Computed values

We ran RPBE + defect scattering theory on a nearest-neighbor V_Ti–C_i pair in TiSi2 (Cmcm) (in a hole beside the vacant site) (remark: not checked against measurements) and found that its orientationally averaged specific residual resistivity (dilute limit) is 89.6 μΩ cm per at.%.